Simulation summary

Q: What does PBEsol give for SrPdNiZn (R3m) (remark: doubtful)?
A: The ρ(300 K) is 15.9 uOhm cm.

Q: What does PBEsol give for SrZrN2 (R-3m, no. 166) (+3.6% biaxial strain parallel to (0001))?
A: The ΔE vs. the undeformed cell is 39.66 meV/atom and the mean in-plane stress (negative in compression) is 11.79 GPa.